[r²SCAN+SOC] Cs2PbMnBr6 in P-3m1: orbital magnetic moment of manganese with spins along c = 0.014 μ_B, orbital magnetic moment of manganese with spins along [110] = 0.014 μ_B
[r²SCAN+SOC] Fe3In2S2 in R-3m: orbital magnetic moment of iron with spins along c = 0.073 μ_B, μ_orb of Fe (spins ∥ a) = 0.060 μ_B
[r²SCAN+SOC] NiPt6Al in Fmmm: orbital magnetic moment of nickel with spins along c = 0.002 μ_B, orbital magnetic moment of aluminum with spins along c = -0.003 μ_B, Ni orbital moment for magnetization along the b axis = 0.017 μ_B, Al orbital moment for magnetization along the b axis = 0.000 μ_B
[r²SCAN+SOC] BiCrSnO6 in P42nm: orbital magnetic moment of chromium with spins along c = -0.028 μ_B